First-principles data

## clean Mo(110) surface, reaction [C3H4F3S]* + MoO2Cl2 → Cl* + [C3H4F3S]MoO2Cl* at a full inhibitor layer of CF3C2H4SH (bound by CF3C2H4SH → C3H4SF3* + ½ H2; 5.9 per nm²), less one molecule per cell,, 1.54 nm² cell, gas at 10 Pa
transition-state theory on rev-vdW-DF2//r2SCAN+rVV10 results
remark: not checked against measurements; from a constrained structure, not a true saddle; the reference layer relaxed to a lower form; the top may be a constrained point on the way into the layer; with estimated vibrations
log10 of the rate constant of the reaction from the adsorbed state in s⁻¹ (400 °C): 2.4

## clean Ru(0001) surface, reaction [C7H5O2]* + Ru(EtCp)2 → EtCp* + [C7H5O2]Ru(EtCp)* (Ru(EtCp)2 = bis(ethylcyclopentadienyl)ruthenium) at a full inhibitor layer of benzoic acid (bound by PhCOOH → C7H5O2* + ½ H2; 1.9 per nm²), 1.57 nm² cell, gas at 10 Pa
transition-state theory on r2SCAN+rVV10 results
remark: not checked against measurements; from a constrained structure, not a true saddle; its electronic state is in doubt; with estimated vibrations
log10 of the prefactor of the reaction from the adsorbed state in s⁻¹ (250 °C): 12.8
log10 of the rate constant of the reaction from the adsorbed state in s⁻¹ (250 °C): -28.7

## disordered RuO2/Ru(0001) with 3.8 OH nm⁻², a stand-in for ruthenium's native oxide, reaction O-H* + Ti(NMe2)4 → O-Ti(NMe2)3* + HNMe2 (Ti(NMe2)4 = tetrakis(dimethylamido)titanium), 1.57 nm² cell
r2SCAN+rVV10 results
remark: not checked against measurements; one patch of a glass that a learned potential made
reaction energy (from the separated reactants to the adsorbed products): -3.72 eV

## amorphous Al2O3 surface bearing 7.2 OH groups per nm², reaction [C6H5N]H* + MoO2(acac)2 → [C6H5N]MoO2(acac)* + Hacac (MoO2(acac)2 = bis(acetylacetonato)dioxomolybdenum) at a full inhibitor layer of aniline (bound by aniline + OH* → C6H6N* + H2O; 4.5 per nm²), less one molecule per cell,, 1.11 nm² cell
rev-vdW-DF2//r2SCAN+rVV10 results
remark: not checked against measurements; crowded by its periodic images; one patch of a glass that a learned potential made; the slab has a lower form
activation barrier (from the adsorbed state): 1.71 eV

## amorphous HfO2 surface bearing 6.7 OH groups per nm², reaction Hf(NMe2)4 → HfC8H24N4(H)* (in which the surface's O-H bond parts, with what it took from the surface in brackets; Hf(NMe2)4 = tetrakis(dimethylamido)hafnium) at a full inhibitor layer of butanoic acid (bound by nPrCOOH + OH* → C4H7O2* + H2O; 5.0 per nm²), 1.19 nm² cell
r2SCAN+rVV10 results
remark: a surface atom is drawn up, over an unknown barrier; an unconfirmed saddle; one patch of a glass that a learned potential made
Bader charge of the reacting O atom at the transition state: -1.23 e
Bader charge of the reacting H atom at the transition state: 0.46 e
Bader charge of the reacting N atom at the transition state: -1.18 e

## clean Cu(111) surface, (ethylcyclopentadienyl)(pyrrolyl)ruthenium adsorbed on a full inhibitor layer of aniline (bound by aniline → C6H6N* + ½ H2; 5.4 per nm²), less one molecule per cell,, 1.48 nm² cell
rev-vdW-DF2//r2SCAN+rVV10 results
remark: not checked against measurements
molecular adsorption energy (negative if bound): -0.53 eV

## Si(100)(2×1) saturated with one NH2/H pair per dimer (all NH2 on one side of the row), reaction N-H* + RuO4 → N-RuO3(OH)*, 1.18 nm² cell
rev-vdW-DF2//r2SCAN+rVV10 results
remark: r2SCAN+rVV10 missed its lab check on barriers
transition-state energy (relative to the separated reactants): 0.40 eV

## bare TiN(100), reaction [C6H13S]* + MoCl5 → Cl* + [C6H13S]MoCl4 at a full inhibitor layer of hexanethiol (bound by HexSH → C6H13S* + ½ H2; 5.6 per nm²), less one molecule per cell,, 1.78 nm² cell, gas at 10 Pa
transition-state theory on r2SCAN+rVV10 results
remark: not checked against measurements; from a constrained structure, not a true saddle; the adsorbed precursor is ionized, so this holds only at about one per cell; the products lie above the transition state; with estimated vibrations
log10 of the prefactor of the reaction from the adsorbed state in s⁻¹ (400 °C): 10.8

## bare W(110), reaction HfCp2Cl2 → Hf(C5H5)2Cl* + Cl* (HfCp2Cl2 = dichlorobis(cyclopentadienyl)hafnium) at a full inhibitor layer of aniline (bound by aniline → C6H6N* + ½ H2; 2.7 per nm²), 1.48 nm² cell, gas at 10 Pa
transition-state theory on rev-vdW-DF2//r2SCAN+rVV10 results
remark: not checked against measurements; from a constrained structure, not a true saddle; the product can fall back, so it assumes a further step that takes 1 s; the top may be a constrained point on the way into the layer; with estimated vibrations
log10 of the net rate per site in s⁻¹, ignoring competing reactions (150 °C): -6.0
log10 of the net rate per site in s⁻¹, ignoring competing reactions (250 °C): -7.7
log10 of the net rate per site in s⁻¹, ignoring competing reactions (350 °C): -8.9

## (0001) facet of wurtzite-type ZnO bearing 5.6 bridging hydroxyl (OH) groups per square nanometer, MoF6 adsorbed, 1.08 nm² cell, gas at 10 Pa
transition-state theory on rev-vdW-DF2//r2SCAN+rVV10 results
remark: not checked against measurements; includes a rearrangement of the surface; the polar slab has an unscreened field
log10 of the equilibrium fractional coverage by the intact molecule, ignoring reactions (250 °C): 0.0

## amorphous MoO3 with 4.1 OH per nm² (a model of molybdenum's native oxide), carrying the product of Ru(PhEt)(Et-chd) → Ru(PhEt)* + Et-chd, reaction Ru(PhEt)* + H2 → Ru(H2)* + PhEt, 1.46 nm² cell
HSE06-D3(BJ)//r2SCAN+rVV10 results
remark: not checked against measurements; a lower path may exist; from a constrained structure, not a true saddle; its electronic state is in doubt; one patch of a glass that a learned potential made; the precursor's own reaction is doubtful
transition-state energy (relative to the separated reactants): 0.42 eV

## pristine C54-TiSi2(001), reaction C2H5O* → C2H5* + O* at a full inhibitor layer of ethanol (bound by EtOH → C2H5O* + H*; 5.1 per nm²), 1.57 nm² cell
r2SCAN+rVV10 results
remark: this method missed its lab check on layers' densities and losses; other bonds change too; the products may lie far above their lowest places; the slab has a lower form
reaction energy (to the adsorbed products): 0.13 eV

## SiOCH model surface of methylated a-SiO2 (2.8 Si-CH3/nm², 1.4 OH/nm²), bis(cyclopentadienyl)nickel adsorbed, 1.45 nm² cell
r2SCAN+rVV10 results
remark: not checked against measurements; one patch of a glass that a learned potential made; the slab may have a lower form
molecular adsorption energy (negative if bound): -0.64 eV

## hydroxylated monoclinic ZrO2(-111) with 4.5 bridging OH nm⁻², H2O adsorbed on a full inhibitor layer of ethanol (bound by EtOH + OH* → C2H5O* + H2O; 4.5 per nm²), 1.33 nm² cell
optB88-vdW//r2SCAN+rVV10 results
remark: r2SCAN+rVV10 missed its lab check on layers' densities and losses
molecular adsorption energy (negative if bound): -1.14 eV

## Cu2O(100) with 5.6 bridging OH/nm² (model of native copper oxide), reaction Ru(EtCp)2 → C14H17Ru* + H* (by C-H scission, and then H2O leaves to the gas; Ru(EtCp)2 = bis(ethylcyclopentadienyl)ruthenium) at a full inhibitor layer of 3-hexyne (bound by hexyne + H* → C6H11*; 2.8 per nm²), 1.43 nm² cell, gas at 10 Pa
transition-state theory on HSE06-D3(BJ)//r2SCAN+rVV10 results
remark: not checked against measurements; from a constrained structure, not a true saddle; the highest top is that of the by-product's leaving; with estimated vibrations
log10 of the net rate per site in s⁻¹, ignoring competing reactions (150 °C): -23.2
log10 of the net rate per site in s⁻¹, ignoring competing reactions (250 °C): -18.9
log10 of the net rate per site in s⁻¹, ignoring competing reactions (350 °C): -15.9

## clean Co(0001) surface, H2 adsorbed on a full inhibitor layer of acetic acid (bound by AcOH → C2H3O2* + ½ H2; 6.8 per nm²), 1.47 nm² cell, gas at 10 Pa
transition-state theory on optB88-vdW//r2SCAN+rVV10 results
remark: r2SCAN+rVV10 missed its lab check on layers' densities and losses; includes a rearrangement of the surface
log10 of the equilibrium fractional coverage by the intact molecule, ignoring reactions (250 °C): -12.5

## amorphous WO3 surface bearing 4.1 OH groups per square nanometer, a model of the native oxide on W metal, reaction C2H5O* + H2O → EtOH + OH* at a full inhibitor layer of ethanol (bound by EtOH + OH* → C2H5O* + H2O; 3.4 per nm²), 1.46 nm² cell
r2SCAN+rVV10 results
remark: one patch of a glass that a learned potential made
length of the new H-O bond in the product: 0.99 Å
length of the new O-W bond in the product: 1.87 Å

## bare NiAl(110) slab, reaction HfCl4 → HfCl3* + Cl* at a full inhibitor layer of butanethiol (bound by BuSH → C4H9S* + ½ H2; 6.5 per nm²), less one molecule per cell,, 0.92 nm² cell
optB88-vdW//r2SCAN+rVV10 results
remark: not checked against measurements; the reference layer relaxed to a lower form
transition-state energy (relative to the separated reactants): 1.16 eV
activation barrier (from the adsorbed state): 1.70 eV
shift of the transition-state energy by the inhibitor (inhibited less uninhibited surface, each at its best site): 2.15 eV
reaction energy (from the separated reactants to the adsorbed products): -0.08 eV

## hydroxylated (0001) face of hexagonal La2O3 at an areal OH density of 10.0 nm⁻², reaction Ru(tmm)(CO)3 → RuC7H6O3* (in which the surface's O-H bond parts; Ru(tmm)(CO)3 = tricarbonyl(trimethylenemethane)ruthenium), 1.20 nm² cell, gas at 10 Pa
transition-state theory on ωB97M-V//r2SCAN+rVV10 results
remark: r2SCAN+rVV10 missed its lab check on sticking probabilities; the slab has a lower form; the surface has many forms, and lower ones may exist
log10 of the reverse rate constant in s⁻¹ (250 °C): 4.2

## amorphous Si3N4 bearing 4.3 fluorine atoms and 4.3 NH groups per square nanometer, reaction N-H* + Hf(MeCp)2Me(OMe) → N-Hf(MeCp)2Me* + MeOH (Hf(MeCp)2Me(OMe) = methoxo(methyl)bis(methylcyclopentadienyl)hafnium), 1.16 nm² cell
r2SCAN+rVV10 results
remark: one patch of a glass that a learned potential made; the slab has a lower form
H-O distance at the transition state (a bond that the reaction forms): 1.20 Å
Hf-N distance at the transition state (a bond that the reaction forms): 2.46 Å
N-H distance at the transition state (a bond that the reaction breaks): 1.28 Å
Hf-O distance at the transition state (a bond that the reaction breaks): 2.20 Å
lower bound on the transition state's imaginary frequency: 893 cm-1
zero-point correction to the transition-state energy (relative to the separated reactants): -0.03 eV

## Si0.5Ge0.5(100) carrying OH on the Si and H on the Ge of each dimer, alternately on either side of the row, reaction O-H* + MoF6 → O-MoF5* + HF, 1.22 nm² cell, gas at 10 Pa
transition-state theory on optB88-vdW//r2SCAN+rVV10 results
remark: r2SCAN+rVV10 missed its lab check on sticking probabilities; an electron probably moves on adsorption; one random arrangement of the alloy
log10 of the net rate per site in s⁻¹, ignoring competing reactions (150 °C): 4.1
log10 of the net rate per site in s⁻¹, ignoring competing reactions (250 °C): 4.0
log10 of the net rate per site in s⁻¹, ignoring competing reactions (350 °C): 3.5
log10 of the net rate per site in s⁻¹, ignoring competing reactions (450 °C): 3.0

## a-TiO2 (4.1 OH/nm²) bearing O-Ru(EtCp)* formed by O-H* + Ru(EtCp)(NC4H4) → O-Ru(EtCp)* + C4H4NH, reaction Ru(EtCp)* + H2 → RuH* + EtCpH, 1.46 nm² cell, gas at 10 Pa
transition-state theory on HSE06-D3(BJ)//r2SCAN+rVV10 results
remark: not checked against measurements; from a constrained structure, not a true saddle; one patch of a glass that a learned potential made; with estimated vibrations
Arrhenius activation energy of the reaction from the adsorbed state (250 °C): 1.71 eV
log10 of the rate constant of the reaction from the adsorbed state in s⁻¹ (250 °C): -2.1
log10 of the reaction probability per collision (250 °C): -19.0

## bare Pt(111), tetrakis(dimethylamido)hafnium adsorbed on a full inhibitor layer of butanal (bound by butanal → C4H7O* + ½ H2; 5.4 per nm²), less one molecule per cell,, 1.67 nm² cell, gas at 10 Pa
transition-state theory on rev-vdW-DF2//r2SCAN+rVV10 results
remark: not checked against measurements; the reference layer relaxed to a lower form; with estimated vibrations
log10 of the equilibrium fractional coverage by the intact molecule, ignoring reactions (250 °C): -10.9

## wurtzite CoO(0001) with 5.7 bridging OH per nm² (a model of cobalt's native oxide), reaction Ru(tmm)(CO)3 → Ru(tmm)(CO)2* + CO (Ru(tmm)(CO)3 = tricarbonyl(trimethylenemethane)ruthenium) at a full inhibitor layer of ethanol (bound by EtOH + OH* → C2H5O* + H2O; 5.7 per nm²), 1.40 nm² cell, gas at 10 Pa
transition-state theory on rev-vdW-DF2//r2SCAN+rVV10 results
remark: not checked against measurements; from a constrained structure, not a true saddle; the final products' energy is unknown; the inhibitors move aside, over an unknown barrier; this method nearly closes the oxide's gap; with estimated vibrations
log10 of the net rate per site in s⁻¹, ignoring competing reactions (150 °C): -45.8
log10 of the net rate per site in s⁻¹, ignoring competing reactions (250 °C): -37.2
log10 of the net rate per site in s⁻¹, ignoring competing reactions (350 °C): -31.3

## clean Ta(110) surface, reaction SiMe3(NMe2) → C5H14NSi* + H* (by C-H scission; SiMe3(NMe2) = (dimethylamino)trimethylsilane), 1.23 nm² cell
r2SCAN+rVV10 results
C-H distance at the transition state (a bond that the reaction breaks): 1.33 Å
lower bound on the transition state's imaginary frequency: 722 cm-1
zero-point correction to the transition-state energy (relative to the separated reactants): -0.10 eV